zircon-type BiVO4
functional: DD-PBE0
calculated electronic band gap: 3.82 eV

AuNi2Zn [I-4m2, No. 119]
functional: hybrid DFT (HSE06)
density of states within about 0.2 eV of the Fermi energy: 0.450 states/eV per atom
mean Fermi velocity ⟨vF⟩: 5.487 10⁵ m/s

InGa6P5As2 [R3m, No. 160], -0.75% uniaxial strain parallel to [11-20]
functional: DFT (r2SCAN)
strain energy per atom: 0.499 meV atom⁻¹
uniaxial stress (tension positive): -0.986 GPa

Sr2N2Cl [C2/c, No. 15], ε_biax = -3% in the (001) plane
functional: HISS
atomic volume: 18.9 A^3/atom

TaSe2 [R-3m, No. 166], [11-20] axis strained by -2.25%, remaining dimensions unchanged
functional: HSE06+D3(BJ)
density of states within about 0.2 eV of the Fermi energy: 0.398 states/eV per atom
mean Fermi velocity ⟨vF⟩: 6.861 10⁵ m/s
strain energy per atom: 4.954 meV atom⁻¹
uniaxial stress (tension positive): -3.567 GPa

Nb2AgC [P6_3/mmc, No. 194]
functional: DFT-PBEsol
elastic tensor component C33: 267.7 GPa
elastic tensor component C44: 35.36 GPa
Poisson's ratio (Voigt–Reuss–Hill average): 0.343
polycrystalline longitudinal elastic wave velocity vl: 5.462 km/s
aggregate shear-wave velocity VS: 2.671 km/s
Debye temperature ΘD from the average sound velocity: 363.8 K

LaNiO2 [P4/mmm, No. 123]
functional: LDA+U
remark: doubtful
atomic volume: 12.6 A^3/atom

ordered Al0.5Ga0.5N [P3m1, No. 156], periodic 4/4 multilayer
functional: DD-RSH-CAM
calculated electronic band gap: 4.54 eV